Q: What does HSE06 on r2SCAN geometries give for an O atom (bonded to 2 Ga and 1 Zn at 1.82 to 2.06 Å) (the lower in coupling of 2 such) in amorphous ternary oxide containing gallium and zinc in a mole ratio of 5 to 1 (quenched, defect-free, sample ID 4) (remark: such values missed their lab check; a learned potential made the glass)?
A: The quadrupole coupling C_Q of ¹⁷O is -3.55 MHz.

Q: What does r2SCAN give for an O atom (bonded to 2 In and 2 Zn; 3.66 Å from the defect) at interstitial H (charge +1; as a hydroxyl; nearest metals Zn at 2.4 Å, In at 2.5 Å, Zn at 2.5 Å, In at 2.9 Å and Zn at 3.1 Å) in amorphous ternary oxide containing indium and zinc in a mole ratio of 2 to 1 (remark: such values missed their lab check; a learned potential made the glass)?
A: The quadrupole coupling C_Q of ¹⁷O is 2.44 MHz and the field-gradient asymmetry η is 0.12.

Q: What does HSE06 on r2SCAN geometries give for an O atom (bonded to 4 In at 2.14 to 2.27 Å) in a-In2O3 (quenched, defect-free, sample ID 6) (remark: such values missed their lab check; a learned potential made the glass)?
A: The quadrupole coupling C_Q of ¹⁷O is -1.47 MHz.

Q: What does LAK on r2SCAN geometries give for an O atom (bonded to 2 In and 1 Ga; to 3 In without the defect; 2.90 Å from the defect) at interstitial H (charge -1; as a hydroxyl; nearest metals Ga at 2.4 Å, In at 2.5 Å, In at 2.6 Å, In at 2.6 Å and In at 2.9 Å) in amorphous ternary oxide containing indium and gallium in a mole ratio of 2 to 1 (remark: such values missed their lab check; a learned potential made the glass; it may ionize in a larger cell; metals trap two of the electrons, and in HSE06 such forms are almost never as stable as charge +1)?
A: The quadrupole coupling C_Q of ¹⁷O is 4.95 MHz.

Task: estimate the LAK on r2SCAN geometries result for an O atom (bonded to 2 In and 1 Ga; 2.97 Å from the defect) at an O vacancy with one H 2.7 Å away (charge -1; as H on metal; the missing O was bonded to 1 In and 2 Ga; the metals nearest to the vacant site are Ga at 0.8 Å, In at 2.3 Å, Ga at 2.8 Å, Ga at 3.2 Å and Ga at 3.5 Å) in amorphous ternary oxide containing indium and gallium in a mole ratio of 1 to 2 (remark: such values missed their lab check; a learned potential made the glass; metals trap two of the electrons, and in HSE06 such forms are almost never as stable as charge +1; the sign means little, as η is near 1).
Answer: quadrupole coupling C_Q of ¹⁷O -4.42 MHz

Task: estimate the HSE06 on r2SCAN geometries result for an O atom (bonded to 1 In and 2 Zn; 3.87 Å from the defect) at an O vacancy (charge +2; the missing O was bonded to 1 In, 1 Ga and 1 Zn; nearest metals Ga at 1.9 Å, Zn at 2.0 Å, In at 2.6 Å, Ga at 3.3 Å and Ga at 3.3 Å) in amorphous InGaZnO_x (In/Ga/Zn molar ratio 2/1/2) (remark: such values missed their lab check; a learned potential made the glass; includes a lasting rearrangement of the glass).
Answer: quadrupole coupling C_Q of ¹⁷O 5.95 MHz

Q: What does LAK on r2SCAN geometries give for an O atom (bonded to 1 In, 2 Ga and 1 Zn; 3.02 Å from the defect) at an O vacancy (charge 0; the missing O was bonded to 1 In and 2 Ga; nearest metals In at 1.2 Å, Ga at 1.6 Å, Ga at 3.2 Å, Ga at 3.3 Å and Ga at 3.4 Å) in amorphous InGaZnO_x (In/Ga/Zn molar ratio 1/4/1) (remark: such values missed their lab check; a learned potential made the glass; includes a lasting rearrangement of the glass)?
A: The quadrupole coupling C_Q of ¹⁷O is -3.69 MHz.

Q: What does HSE06 on r2SCAN geometries give for an O atom (bonded to 3 Ga and 1 Zn at 1.91 to 2.08 Å) in amorphous InGaZnO_x (In/Ga/Zn molar ratio 1/2/1) (quenched, defect-free, sample ID 5) (remark: such values missed their lab check; a learned potential made the glass)?
A: The quadrupole coupling C_Q of ¹⁷O is -2.18 MHz.